{"formula": "rubidium–rhenium neutral-atom pair in isolation", "case": "lowest electronic state found, relative to the separate atoms", "xc": "scalar-relativistic LDA", "remark": "not checked against measurements", "interaction energy ΔE_int at 0.35 Å [eV]": 9398.7, "interaction energy ΔE_int at 0.4 Å [eV]": 6449.2, "interaction energy ΔE_int at 0.45 Å [eV]": 4546.1, "interaction energy ΔE_int at 0.5 Å [eV]": 3234.4, "interaction energy ΔE_int at 0.6 Å [eV]": 1695.2, "interaction energy ΔE_int at 0.7 Å [eV]": 961.8}
{"formula": "W", "sg": "Im-3m", "case": "Be on W's site", "xc": "RPBE", "remark": "the same calculation in PBEsol missed its lab check", "triply degenerate eigenvalue of the elastic dipole tensor (> 0 for dilatation of the crystal) [eV]": -8.6}
{"formula": "Si(110):H with a single H on every topmost Si atom", "case": "O atom (in Cl2HMoO2; bonded to Mo, and to Si of the surface) of reacted MoO2Cl2 (turned into Cl2HMoO2 (with H from the slab, on Si)), coverage 0.80 per nm²", "xc": "r2SCAN ΔSCF on r2SCAN+rVV10 geometries", "remark": "not checked against measurements; other products may be lower", "ΔBE_initial(O 1s) vs. O bonded to Mo in MoO₂Cl₂(g) [eV]": -0.61}
{"formula": "a-InGaZnO (In:Ga:Zn = 3:1:1)", "case": "Ga atom (bonded to 4 O; 3.86 Å from the defect) at interstitial H (charge -1; as H on metal; nearest metals Zn at 1.7 Å, In at 1.9 Å, In at 3.0 Å, In at 3.3 Å and Ga at 3.4 Å)", "xc": "r²SCAN", "remark": "not checked against measurements; a learned potential made the glass; usually not the lowest form at this charge; without the cell's charged background, about 0.2 eV higher per unit of positive charge; with the core hole its sign may differ", "initial-state Ga 1s core-level binding energy shift relative to the Ga average in the defect-free film [eV]": -0.06, "initial-state chemical shift of the Ga 1s XPS binding energy from the same atom's defect-free value [eV]": -0.15}